We ran r²SCAN on a HfIrSn(10-12) slab (P-62c) and found that its specific surface energy is 1.57 J/m². When a BiNbO6Rb2(100) slab (Fm-3m) is calculated with r²SCAN (remark: may be polar), the specific surface energy is 0.68 J/m². We ran r²SCAN on the (201) surface of Si15As11 (P2/m) (remark: may be polar) and found that its specific surface energy is 0.28 J/m². We ran r²SCAN on a BeTe2Zn(110) slab (I-42d) and found that its specific surface energy is 0.37 J/m². We ran r2SCAN+rVV10 on an AgBaP(11-24) slab (P63/mmc) and found that its specific surface energy is 0.86 J/m². When the (010) surface of Li3MgGeP3 (Cc) is calculated with r²SCAN, the specific surface energy is 0.71 J/m². We ran r²SCAN on a BaPd5(30-31) slab (P6/mmm) and found that its specific surface energy is 1.25 J/m². When the (01-11) surface of SrZn2Sb2 (P-3m1) is calculated with r2SCAN+rVV10, the specific surface energy is 0.46 J/m². When the (10-1) surface plane of GST124 (GeSb2Te4) (C2/m) is calculated with r2SCAN+rVV10, the specific surface energy is 0.29 J/m². When a chalcopyrite As2BeSn(211) slab is calculated with r²SCAN, the specific surface energy is 0.88 J/m². We ran r²SCAN on an InMgS2(311) slab (Fd-3m) (remark: perhaps lowered by a distortion) and found that its specific surface energy is 0.14 J/m². When a GaMg5Tl2(411) slab (I4/mcm) is calculated with r²SCAN, the specific surface energy is 0.61 J/m².